compound  space group  case  method  remark  result
baddeleyite (O2Zr)  -  Nb replacing Zr next to the F interstitial, charge +1, spin 1/2, about C1 symmetry, nucleus: O with 1 F at 2.11 Å, 3 Zr at 2.20 to 2.25 Å and 1 O at 2.25 Å, with the most spin  r2SCAN on HSE06 geometries  a lower, rearranged state exists  quadrupole coupling eQVzz/h of ¹⁷O -10.8 MHz; net spin on the atom (in its Voronoi cell) 0.691 electrons
a-InGaZnO (In:Ga:Zn = 3:1:1)  -  Ga atom (bonded to 5 O; 3.67 Å from the defect) at an O vacancy with one H 3.6 Å away (charge -1; as H on metal; the missing O was bonded to 3 In; the metals nearest to the vacant site are Ga at 1.7 Å, In at 1.7 Å, In at 2.3 Å, In at 3.1 Å and In at 3.1 Å)  r²SCAN  not checked against measurements; a learned potential made the glass; it may ionize in a larger cell; metals trap two of the electrons, and in HSE06 such forms are almost never as stable as charge +1; without the cell's charged background, about 0.2 eV higher per unit of positive charge; with the core hole its sign may differ  initial-state Ga 1s binding-energy shift (relative to its element's mean in the defect-free film) 0.11 eV; initial-state Ga 1s binding-energy shift (relative to the same atom without the defect) 0.02 eV
unpassivated (001) face of β-Mo2N  -  ordered monolayer of the carboxylic acid C7H6O2 (R-COOH → RCOO* + ½ H2, R = phenyl), 3.69 molecules/nm², 2 per cell  BEEF-vdW on rev-vdW-DF2 geometries  not checked against measurements; r2SCAN+rVV10's magnetism here may be an artefact  work function of the uncoated surface 4.06 eV
non-crystalline In-Ga oxide of metal composition In:Ga = 2:1  -  In atom (bonded to 6 O; 2.90 Å from the defect) at an O vacancy with one H 4.3 Å away (charge -1; as H on metal; the missing O was bonded to 2 In and 1 Ga; the metals nearest to the vacant site are In at 1.8 Å, In at 2.0 Å, In at 2.2 Å, In at 2.3 Å and In at 3.8 Å)  r²SCAN  such values missed their lab check, which had only other elements; a learned potential made the glass; it may ionize in a larger cell; metals trap two of the electrons, and in HSE06 such forms are almost never as stable as charge +1  quadrupole coupling C_Q of ¹¹⁵In -279 MHz; field-gradient asymmetry η 0.34
a free-standing (101) film of 8 cation layers cut from polar orthorhombic (Pca21) Hf0.5Zr0.5O2  -  polar axis c, Hf and Zr in alternate planes, with 3 NH3 taken up on each face per 37 Å² cell  r2SCAN+rVV10  not checked against measurements; it may have no barrier to the lower form; only metastable  spacing between cation layers 1 and 2 (counted from the polarization's positive face) 1.522 Å; spacing between cation layers 2 and 3 (counted from the polarization's positive face) 1.932 Å; spacing between cation layers 3 and 4 (counted from the polarization's positive face) 1.799 Å; spacing between cation layers 4 and 5 (counted from the polarization's positive face) 1.837 Å; spacing between cation layers 5 and 6 (counted from the polarization's positive face) 1.852 Å; spacing between cation layers 6 and 7 (counted from the polarization's positive face) 1.900 Å
the reaction N2H4* → 2 NH2* on Ru(10-15) precovered with 1.8 (EtCp) per nm²  -  1.69 nm² cell  rev-vdW-DF2  this method missed its lab check on clean surfaces' barriers; any barrier to entering the layer is left out  energy of the transition state relative to the gas-phase reactant -1.27 eV
wurtzite GaN  P63mc  Sc on Ga's site next to a vacancy of N, in its lowest form at each charge  DD-r2SCAN  the spin is unsure; not checked against measurements  lowest principal value of the elastic dipole (positive if it expands the crystal) (charge -1, Fermi level at the valence band top) 0.0 eV; middle principal value of the elastic dipole (positive if it expands the crystal) (charge -1, Fermi level at the valence band top) 5.4 eV; highest principal value of the elastic dipole (positive if it expands the crystal) (charge -1, Fermi level at the valence band top) 8.2 eV
cubic O3Sc2  -  F replacing O, spin state with total moment 1 μB for defect charge 0 and 0 μB for defect charge -1  DD-r2SCAN  -  transition level above valence band (0/-1) 6.03 eV; transition level below conduction band (0/-1) 0.68 eV
monoclinic HfO2  P21/c  S replacing O next to S replacing O, defect charge 0, O site with CN = 3, host d(O–Hf) = 2.04–2.14 Å  r²SCAN  -  Bader charge of Hf (one atom 1.9 Å from the defect's centre) 2.44 e; Bader charge of O (one atom 2.4 Å from the defect's centre) -1.29 e; Bader charge of O (one atom 2.6 Å from the defect's centre) -1.34 e; Bader charge of Hf (one atom 2.7 Å from the defect's centre) 2.56 e; Bader charge of Hf (one atom 2.8 Å from the defect's centre) 2.58 e; Bader charge of O (one atom 3.0 Å from the defect's centre) -1.35 e
clean AlN(10-10) surface  -  reaction B(C2H5)3(g) → B(C2H5)2* + C2H5* (dissociative adsorption; B(C2H5)2 goes to the N atom and C2H5 to the Al atom) at two bonded surface atoms (bare Al and bare N), calculated in a cell of 1.23 square nanometers  r2SCAN+rVV10  charges from the smooth valence density  Bader charge of the reacting Al atom at the transition state 2.40 e; Bader charge of the reacting N atom at the transition state -2.37 e; Bader charge of the reacting B atom at the transition state 1.94 e; Bader charge of the reacting C atom at the transition state -0.71 e
fourth transition state in the aqueous cleavage of the Si-N bond of SiF3-NHBH2 (a cluster model of SiBN) by acid hydrolysis with H3O⁺  -  3 further explicit waters, etchant at 1 mol/L, associative path; at this point: Si-N breaks and H transfer  ωB97M-V/SMD//B3LYP-D4  -  Si-N Wiberg bond order (bond to the leaving group) 0.06; intrinsic atomic orbital charge on the central Si 2.07 e; intrinsic atomic orbital charge on the leaving N -0.78 e
amorphous Ga-Zn oxide (Ga:Zn = 1:2)  -  O atom (bonded to 1 Ga and 3 Zn; 3.26 Å from the defect) at interstitial H (charge -1; as H on metal; nearest metals Zn at 1.6 Å, Ga at 2.9 Å, Zn at 3.0 Å, Zn at 3.2 Å and Ga at 3.4 Å)  r²SCAN  not checked against measurements; a learned potential made the glass; usually not the lowest form at this charge; without the cell's charged background, about 0.2 eV higher per unit of positive charge; with the core hole its sign may differ  initial-state O 1s binding-energy shift (relative to its element's mean in the defect-free film) 0.05 eV; initial-state O 1s binding-energy shift (relative to the same atom without the defect) -0.14 eV
non-crystalline In-Ga oxide of metal composition In:Ga = 1:5  -  Ga atom (bonded to 5 O; 3.87 Å from the defect) at interstitial H (charge -1; as H on metal; nearest metals Ga at 1.6 Å, In at 2.1 Å, Ga at 3.0 Å, Ga at 3.0 Å and Ga at 3.3 Å)  r²SCAN  not checked against measurements; a learned potential made the glass; usually not the lowest form at this charge; without the cell's charged background, about 0.2 eV higher per unit of positive charge; with the core hole its sign may differ  initial-state Ga 1s binding-energy shift (relative to its element's mean in the defect-free film) -0.58 eV; initial-state Ga 1s binding-energy shift (relative to the same atom without the defect) -0.44 eV
the aqueous cleavage of the Si-N bond of Si(NH2)3-NH2 (a cluster model of silicon nitride) by acid hydrolysis with H3O⁺  -  4 further explicit waters, etchant at 1 mol/L, associative path  PBE0-D3(BJ)/SMD//B3LYP-D4  this method missed its lab check; in ωB97M-V/SMD it lies below a neighboring minimum, so is no barrier from that side  Gibbs energy of the second transition state relative to the separated reactants (H transfer, 25 °C) -31.0 kJ/mol; Gibbs energy of the third transition state relative to the separated reactants (2 H transfers, 25 °C) -27.8 kJ/mol
conversion of adsorbed Mo((CH3)3CN)2(N(CH3)2)2 into Mo(CH3C(CH2)(CH3)N)((CH3)3CN)(N(CH3)2)2* plus adsorbed H on Mo(110), CO precoverage 9.1 nm⁻²  -  1.75 nm² of surface per periodic cell  optB88-vdW//rev-vdW-DF2  the same calculation in rev-vdW-DF2 missed its lab check on clean surfaces' barriers; the barrier may be far too high, as the path may not begin at the reactant's lowest pose; it binds differently on the clean surface  energy of the transition state less that on the clean surface, both relative to the gas 4.06 eV
near-interface oxygen vacancy in a-La2O3/a-SiO2  -  2-coordinated site (all Si) in a-SiO2, 6.0 Å away from interface 1, E_F at the top of the a-La2O3 valence band, μ set by molecular O2  HISS  one site in one model; not checked against measurements  formation energy (charge +2) 4.57 eV; formation energy (charge +1) 5.65 eV; formation energy (charge 0) 6.00 eV; formation energy (charge -1) 12.92 eV; formation energy (charge -2) 17.90 eV
dissociation of adsorbed Al(C2H5)3 into adsorbed Al(C2H5)2 and C2H5 on the Al/Co-terminated CoAl(110) surface bearing 4.4 Cl atoms per nm²  -  0.91 nm² of surface per periodic cell  harmonic transition-state theory on RPBE//rev-vdW-DF2  the layer rearranges into a higher form than its reference, and a lower one may exist; an adsorbed state may be short-lived; it may split as it lands; the saddle has no imaginary mode on a rigid slab; may be too fast, as any rise to the separated fragments isn't counted; the reactant is unbound in this method, so this means little  log10 of the forward rate constant in s⁻¹ (200 °C) 9.9; log10 of the forward rate constant in s⁻¹ (300 °C) 10.3; log10 of the forward rate constant in s⁻¹ (400 °C) 10.6
the product complex of the gas-phase protolysis Cu(P(CH3)3)(acac) + HI → Cu(P(CH3)3)I + Hacac  -  singlet; Hacac: acetylacetone (enol), acac: acetylacetonate  r2SCAN-D4//ωB97X-D3(BJ)  not checked against measurements  enthalpy at 298 K relative to the separated reactants -100.9 kJ/mol
Na2Si2O5 glass  -  reaction Na-O + NH3 → Na-NH2 + H-O of one molecule with one Na-O bond, one representative site: d(Na–O) = 2.33 Å, attacked Na neighbors 5 O, leaving O neighbors 1 Si + 3 Na, ∠Na–O–X = 94°, 101°, 113° from this bond  transition-state theory on r2SCAN+rVV10  not checked against measurements; a learned potential made the glass; other bonds change too; may be several orders of magnitude too high; the search is unsure in glasses with a metal; the attacked bond doesn't fully break; no tunnelling or back reaction  log10 of the rate constant in s⁻¹ (once the molecule is beside the bond, 25 °C) -21.8; log10 of the rate per bond in s⁻¹ (in equilibrium with the gas at 1 bar, 25 °C) -26.1
hydroxylated (010) face of beta-Ga2O3 bearing 5.8 terminal and 5.8 bridging OH groups per square nanometer  -  O atom (in C2H6GaO3; bonded to 2 O; accepting an H bond from O) of the adsorbed product of the step O-GaMe2* + O3 → O-GaMe(OOOMe)* (earlier: GaMe3 binds at O-H and loses Me as CH4), surface coverage 0.73 nm⁻²  HSE06 ΔSCF on r2SCAN+rVV10 geometries  not checked against measurements; the product may have lower forms; less sure, as electrons probably drifted into a level that the hole pulls down  core-level O 1s binding-energy shift (relative to O bonded to 2 O in gaseous O3) -7.55 eV
bare InP(110) surface  -  adsorbed product of the step Si2Cl6 → SiCl3* + SiCl3* (SiCl3 = trichlorosilyl), surface coverage 0.68 nm⁻²  r2SCAN on r2SCAN+rVV10 geometries  the product may have lower forms  shift of the vacuum level by the adsorbate (relative to the adsorbate-free surface) 0.21 eV
interstitial O near the interface of amorphous HfO2 on amorphous InGaZnO4  -  1.1 Å into the amorphous InGaZnO4 from interface 1, bonded to 1 Hf + 1 O + 1 Zn at charge +2, bonded to 2 In + 1 Zn at charge -2  HSE06  one site in one model; the defect moves or rebonds away from this site; this method missed its lab check  isotropic O-17 hyperfine coupling of the atom with the most spin (charge state -1) -51.8 MHz
a free-standing (01-12) film of 8 cation layers cut from α (corundum, R-3c) Al2O3  -  indexed on a 4.8 × 4.8 × 13.0 Å cell, 2×2 cell, bare, doped with 1 Y for Al per 97 Å² cell, dopants in the second cation layer  r2SCAN+rVV10  not checked against measurements  mean change on doping in the bond vectors of cation layer 7 (counted from the face near the dopants) 0.00 Å; mean change on doping in the bond vectors of cation layer 8 (counted from the face near the dopants) 0.00 Å
B- and P-doped silica glass with B:P:Si = 3:2:14 (simulated as Si28B6P4O75)  -  reaction P-O + H2S → P-SH + H-O of one molecule with one P-O bond, one bond, 1.57 Å, low-TS and low-product site, attacked P: 4 O, leaving O: 1 P, 1 Si, at 151° to the bond  r2SCAN+rVV10  the glass is a bond-switching model; other bonds change too; the highest of 2 saddles; a higher saddle may lie on the way  zero-point correction to the transition-state energy (relative to the free gas and the empty glass) 0.10 eV